Q: What does PBEsol ΔSCF on r2SCAN geometries give for a Hf atom (bonded to 6 O at 2.00 to 2.31 Å and 1 F at 2.08 Å; bonded to the added F; 3.2 Å into the amorphous HfO2 from the electrode's outer plane) at interstitial F (2.5 Å into the amorphous HfO2 from the electrode's outer plane) in a stack of amorphous HfO2 between TiN(001) electrodes with 5.2 more O per nm² (remark: atoms' shifts narrowly missed their lab check; one small model of the interface; the stack has a lower, rebuilt form; includes a wider rearrangement of the stack; atoms move off their sites; the frozen core made Hf's shifts 21% too large in test molecules)?
A: The E_B(Hf 4f, with defect) − E_B(Hf 4f, same atom without defect) is 0.00 eV, the initial-state contribution to the Hf 4f core-level shift relative to the same atom without the defect is 0.01 eV and the Hf 4f chemical shift due to final-state effects, relative to the same atom in the defect-free system is -0.01 eV.

Task: estimate the transition-state theory on r2SCAN+rVV10 result for the reaction GeH3Cl(g) → GeH3* + Cl* (dissociative adsorption) at two bonded surface atoms (bare Si and bare Si) on Si(110) surface with all other surface sites capped by H (1.25 nm² simulation cell) (remark: this method missed its lab check on barriers).
Answer: log10 of the rate coefficient in s⁻¹ for crossing the barrier out of the adsorbed state at 800 °C 11.9 and log10 of the rate coefficient in s⁻¹ for crossing the barrier out of the adsorbed state at 1000 °C 11.9

Q: What does harmonic transition-state theory on rev-vdW-DF2 give for the reaction of adsorbed MoO2Cl2 with adsorbed H to give adsorbed MoO2Cl and adsorbed HCl on Mo(110) pre-covered with 10.7 H atoms per nm² (periodic surface cell of 1.12 square nanometres) (remark: this method missed its lab check on clean surfaces' barriers; the layer rearranges into a higher form than its reference, and a lower one may exist; it may split as it lands; only an estimate, as no saddle converged; may be too fast, as any rise to the separated fragments isn't counted)?
A: The log10 of the forward reaction rate per site in s⁻¹ at unit coverages and 200 °C is -7.4, the log10 of the forward reaction rate per site in s⁻¹ at unit coverages and 300 °C is -3.3 and the log10 of the forward reaction rate per site in s⁻¹ at unit coverages and 400 °C is -0.5.

Task: estimate the r2SCAN meta-GGA result for a Ga atom (bonded to 4 O at 1.78 to 1.86 Å) in low-density a-InGaZnO4 model with ρ = 4.75 g·cm⁻³ (pristine structure from quench run 3) (remark: such values missed their lab check; a learned potential made the glass).
Answer: ⁷¹Ga quadrupolar coupling constant C_Q -13.0 MHz and asymmetry parameter η of the electric field gradient tensor 0.28

Task: estimate the r2SCAN meta-GGA result for an O atom (bonded to 3 In and 1 Zn; 3.68 Å from the defect) (the lower in shift of 2 such) at interstitial H (charge -1; as a hydroxyl; nearest metals Zn at 2.3 Å, In at 2.4 Å, In at 2.7 Å, In at 2.8 Å and In at 3.0 Å) in amorphous InGaZnO_x (In/Ga/Zn molar ratio 3/1/2) (remark: not checked against measurements; a learned potential made the glass; metals trap two of the electrons, and in HSE06 such forms are almost never as stable as charge +1; includes a lasting rearrangement of the glass; without the cell's charged background, about 0.2 eV higher per unit of positive charge; with the core hole its sign may differ).
Answer: O 1s binding energy shift in the initial-state approximation, relative to the O mean in the pristine film -0.02 eV and O 1s binding energy shift in the initial-state approximation, relative to the same atom without the defect 0.49 eV

Q: What does r2SCAN ΔSCF on r2SCAN+rVV10 geometries give for a surface Hf atom (bonded to 4 F and 4 O; 2.2 Å below the adsorbate-free surface's top heavy atom) beside intact adsorbed Mo(CO)6 on F-terminated m-HfO2(-111) (18.3 F nm⁻²) (adsorption density 0.76 nm⁻²) (remark: its lab check passed, but had no case like this; the surface is metastable, as it has a lower form; a bond of the surface opens; less sure, as electrons probably drifted into a level that the hole pulls down; less sure for a transition metal in a compound)?
A: The Hf 4f7/2 core-level shift with respect to the substrate line is 0.98 eV and the final-state (screening) contribution to the Hf 4f7/2 binding energy shift from the substrate line is 0.33 eV.

Task: estimate the transition-state theory on ωB97M-V//r2SCAN+rVV10 result for methanethiol adsorbed on NH2/NH-terminated amorphous Si3N4 (4.3 NH2/nm², 4.3 NH/nm²) (at a gas pressure of 10 Pa, in a 1.16 nm² simulation cell) (remark: not checked against measurements; one patch of a glass that a learned potential made; the slab has a lower form).
Answer: base-10 logarithm of the equilibrium fractional coverage of the intact adsorbate at 250 °C, without reactions -6.9

Task: estimate the HSE06 hybrid DFT result for Ba-doped polar orthorhombic Hf0.75Zr0.25O2 (Pca2₁) with Ba on 3.12% of cation sites and charge-compensating vacancies on 1.56% of O sites (no applied stress, random alloy modelled by one Hf23Zr8BaO63 SQS, single-domain, axis convention: 1 the longest axis, 3 parallel to P on the fluorite-referenced branch) (remark: not checked against measurements).
Answer: d33 piezoelectric coefficient -1.6 pm/V, d31 piezoelectric coefficient -4.1 pm/V, d32 piezoelectric coefficient -2.5 pm/V, d15 piezoelectric coefficient -4.2 pm/V, d24 piezoelectric coefficient 5.1 pm/V and d33,f piezo coefficient of a clamped thin film (c-axis direction) -3.46 pm/V

Task: estimate the DFT-LDA result for La-substituted rutile TiO2 (8-f.u. supercell, 2 La_Ti, 1 oxygen vacancy) (lowest-energy configuration sampled, (110) thin film at +2% biaxial epitaxial strain, space group P1, axes referred to ideal rutile with a ≤ b, monodomain at 0 K and constant strain) (remark: the same calculation in r2SCAN+rVV10 missed its lab check; the rutile cell is partly reconstructed; for one orientation of the dopants; undoped rutile TiO2 comes out much too soft).
Answer: mean static dielectric constant ε_0 26.2, static dielectric constant perpendicular to the film 13.5, ε_s along a 26.7, static permittivity ε_b 27.8 and c-axis static dielectric constant 24.2

Task: estimate the harmonic transition-state theory on r2SCAN+rVV10//rev-vdW-DF2 result for the reaction Ti(N(CH3)2)2(NH3)(Cp)* → Ti(N(CH3)2)2(Cp)* + NH3* on N/Ti-terminated TiN(100) (remark: the same calculation in rev-vdW-DF2 missed its lab check on barriers).
Answer: lg(k_fwd/s⁻¹) at 200 °C 10.3, lg(k_fwd/s⁻¹) at 300 °C 10.5, lg(k_fwd/s⁻¹) at 400 °C 10.6 and log10 of the backward rate constant in site⁻¹ s⁻¹ at 300 °C and unit coverages 0.7

Q: What does scalar-relativistic PBE0 give for a single gas-phase pair of neutral Ru and Cd atoms (lowest state found, referenced to the free atoms) (remark: not checked against measurements)?
A: The interaction potential at an internuclear distance of 2.4 Å is -0.065 eV and the interaction potential at an internuclear distance of 2.6 Å is -0.382 eV.

Task: estimate the LAK on r2SCAN geometries result for an O atom (neighbours Zn at 1.93 Å (which has 4 O), In at 2.10 Å (5 O), In at 2.20 Å (6 O); 2.71 Å from the defect) at an O vacancy (charge +1; the missing O was bonded to 1 In, 1 Ga and 1 Zn; nearest metals In at 2.3 Å, Zn at 2.3 Å, Ga at 2.6 Å, Zn at 3.2 Å and Ga at 3.6 Å) in amorphous InGaZnO_x (In/Ga/Zn molar ratio 1/3/2) (remark: a learned potential made the glass; it may ionize in a larger cell; this form is never the stable one in HSE06).
Answer: s-channel spin population in the atom's projector augmented-wave sphere 0.007 electrons and p-orbital spin population in the atom's PAW sphere 0.060 electrons

Task: estimate the HSE06 hybrid DFT result for near-interface regular oxygen atom, a-Al2O3 on a-InGaZnO4 (6.4 Å into the amorphous InGaZnO4 from interface 1, total charge +1, reaction: among the atoms of O-H, a step that breaks In-O, Zn-O and O-H and forms Zn-O and O-H) (remark: one path at one site in one model; not checked against measurements).
Answer: ΔE = E_final − E_initial 0.32 eV

Q: What does r2SCAN+rVV10 give for the band of the O-H stretch of weakly hydrogen-bonded OH bonded to Si (2 modes per cell) at the reacting site before the step Mo(CO)6 → Mo(CO)5* + CO on (101) surface of α-cristobalite SiO2 with 4.9 Q³ silanols/nm² (slab model with a cell area of 1.6 nm²) (remark: such values missed their lab check in r2SCAN+rVV10; rough for a hydrogen-bonded group)?
A: The anharmonic wavenumber ν̃_anh (Morse approximation) is 3499 1/cm.

Task: estimate the DFT (PBEsol) result for Mg-substituted rutile TiO2 (8-f.u. supercell, 1 Mg_Ti, 1 oxygen vacancy) (epitaxial (001) film at a biaxial strain of 0%, most stable of the arrangements tested, Cm phase, in the ideal rutile frame with a ≤ b) (remark: the same calculation in PBEsol on the r2SCAN+rVV10 structure missed its lab check).
Answer: high-frequency dielectric constant along a 6.00, bb component of the electronic dielectric tensor 6.00 and ε_∞ along c 6.83

Task: estimate the harmonic transition-state theory on rev-vdW-DF2 result for the reaction IrO(MeCp)* → Ir(MeCp)* + O* on Ir(111) (remark: this method missed its lab check on barriers).
Answer: lg(k_fwd/s⁻¹) at 200 °C 8.1, lg(k_fwd/s⁻¹) at 300 °C 9.2, lg(k_fwd/s⁻¹) at 400 °C 9.9 and log10 of the backward rate constant in site⁻¹ s⁻¹ at 300 °C and unit coverages 5.8

Q: What does PBE0-D3(BJ) on r2SCAN+rVV10 geometries give for one H2 molecule in FSG dielectric (SiOF) with [F] = 7 at.% (Si36F8O68) (remark: not checked against measurements; the glass is a bond-switching model)?
A: The solution energy E_sol at the lowest-energy site (gas-phase reference, negative = bound, median over 5 simulation cells) is -0.14 eV.

Task: estimate the scalar-relativistic Hartree-Fock result for an isolated pair of neutral Ca and Ta atoms (lowest electronic state found, relative to the separate atoms) (remark: not checked against measurements).
Answer: interaction potential at an internuclear distance of 0.7 Å 618.6 eV, interaction potential at an internuclear distance of 0.8 Å 373.9 eV and interaction potential at an internuclear distance of 0.9 Å 232.5 eV

Q: What does harmonic transition-state theory on rev-vdW-DF2 give for the reaction CHCHCHCHCCH* → CHCHCHCCH* + CH* on Al-terminated θ-CuAl2(001) (remark: this method missed its lab check on barriers; the surface itself rearranges)?
A: The lg(k_fwd/s⁻¹) at 200 °C is 0.9, the lg(k_fwd/s⁻¹) at 300 °C is 3.1, the lg(k_fwd/s⁻¹) at 400 °C is 4.7 and the log10 of the backward rate constant in site⁻¹ s⁻¹ at 300 °C and unit coverages is 2.5.

Q: What does r2SCAN-D4//ωB97X-D3(BJ) give for gaseous AlMe2(iPr) (name: isopropyldimethylaluminium) (remark: this method's mean absolute error is over its lab check's limit)?
A: The ionisation energy (vertical) is 8.43 eV.

Q: What does LAK on r2SCAN geometries give for an O atom (bonded to 1 In and 3 Zn at 1.95 to 2.32 Å) in amorphous ternary oxide containing indium and zinc in a mole ratio of 1 to 2 (pristine structure from quench run 1) (remark: such values missed their lab check; a learned potential made the glass)?
A: The NQCC C_Q for ¹⁷O is -1.86 MHz.

Q: What does r2SCAN + spin-orbit coupling give for tetragonal BaCu2As2 in I4/mmm, no. 139 (after r2SCAN structural relaxation)?
A: The specific Sharvin conductance, (001) plane is 0.355 ×10¹⁵ S/m², the specific Sharvin conductance, (100) plane is 0.545 ×10¹⁵ S/m², the specific Sharvin conductance, (110) plane is 0.530 ×10¹⁵ S/m², the specific Sharvin conductance, (101) plane is 0.528 ×10¹⁵ S/m² and the specific Sharvin conductance, (111) plane is 0.527 ×10¹⁵ S/m².

Q: What does RPBE give for a 4-atom Mo cluster on bare NiAl(110) (lowest form found, unreacted with the surface) (remark: the same calculation in r2SCAN+rVV10 missed its lab check; rests on an intact structure that is metastable against reacting with the surface)?
A: The ΔE for detaching one adatom to infinite separation on the surface is 2.54 eV.

Task: estimate the ωB97X-D3(BJ) result for the transition state of the gas-phase reaction Ru(chd)(CO)2 + SiH3OH → RuH(OSiH3)(chd)(CO)2 (singlet path; second reactant: a molecular model of a lone silanol, in its smallest model; surface modeled: silica; chd: 1,3-cyclohexadiene).
Answer: imaginary frequency ν‡ (absolute value) 1148 1/cm and Hirshfeld fragment charge (first reactant) 0.31 e

Task: estimate the r2SCAN + Landauer transport result for the asymmetric Σ75 grain boundary (3 -4 0)/(2 -11 10) (52.2°) of Cu (fcc) with O at the interface (putative ground state, 8.34 solutes/nm²) (remark: this method missed its lab check on pure metals' clean boundaries; a lower structure may exist).
Answer: impurity-induced excess boundary resistance (resistance × area) 1.576 fΩ m², RA product 1.77 fΩ m², mean electron reflectance 67.4 % and Landauer G/A 0.3806 ×10¹⁵ S/m²

Q: What does rev-vdW-DF2//r2SCAN+rVV10 give for the ligand transfer Cl* + CF3COOH → CF3COO* + HCl, which hands CF3COO to a top Ni atom (originally bonded to 5 Cl) on NiCl2(10-14) (1.44 nm² cell) (remark: not checked against measurements)?
A: The adsorption energy before reaction (negative if bound) is -0.79 eV, the reaction energy ΔE = E(separated products) − E(separated reactants) is 0.61 eV, the energy of the adsorbed products relative to the separated reactants, before desorption is 0.21 eV, the desorption energy of the product molecule is 0.41 eV and the reaction energy ΔE = E(separated products) − E(separated reactants), lowest-energy surface structure found is 0.45 eV.

Task: estimate the optB88-vdW//rev-vdW-DF2 result for *SiF2N(CH3)2 → *N(CH3)2 + *SiF2 on the Si-terminated (111) facet of CoSi2 (remark: not checked against measurements).
Answer: reaction energy for separately adsorbed reactants and products 0.63 eV

Task: estimate the scalar-relativistic PBE0 result for a single gas-phase pair of neutral V and Pt atoms (head-on impact, CM-frame energies, lowest electronic state obtained) (remark: not checked against measurements).
Answer: distance of closest approach at 300 eV 0.855 Å, distance of closest approach at 1000 eV 0.640 Å and distance of closest approach at 3000 eV 0.4588 Å

Q: What does r2SCAN+rVV10 give for wurtzite GaN with In on 33.3% of the cation sites (stress-free, one quasi-random Ga32In16N48 cell, single domain)?
A: The clamped-ion piezoelectric constant e33 is -0.85 C/m2, the ionic contribution to the piezoelectric coefficient e33 is 1.83 C/m2 and the clamped-ion elastic stiffness constant c33 is 404 GPa.

Task: estimate the PBEsol on r2SCAN+rVV10 geometries result for the TaC/o-Hf0.5Zr0.5O2/TaC stack in short circuit ((001)-oriented Pca2_1 film, Ta-terminated (111) electrodes) (cation-ordered monodomain film of 8 cation layers, rocksalt TaC electrodes strained to the film lattice, sharp interfaces, P relative to cubic fluorite) (remark: not checked against measurements).
Answer: out-of-plane electric field in the film (negative when opposite to the polarization) 3.0 MV/cm

Task: estimate the HSE06 on r2SCAN+rVV10 geometries result for Al0.67Sc0.33N with 8.33% cation-site La doping in the layered-hexagonal (h-BN-type) phase, layers held planar (epitaxially strained to the (0001) plane of the wurtzite phase at -2% biaxial strain, single Al28Sc16La4N48 SQS) (remark: not checked against measurements).
Answer: highest occupied eigenvalue with the wurtzite film's set to zero (anion alignment) 0.77 eV and conduction-band edge referenced to that of the wurtzite film, with anion-site alignment -1.010 eV

Task: estimate the r2SCAN+rVV10 + spin-orbit coupling result for S adatom on a freestanding 1T-phase SnS2 monolayer (remark: such values missed their lab check).
Answer: transition level ε(0/+2) measured from the VBM 0.31 eV, transition level ε(0/+2) measured down from the CBM 1.64 eV and charge-state transition energy E(+2/0) on the absolute vacuum scale -6.80 eV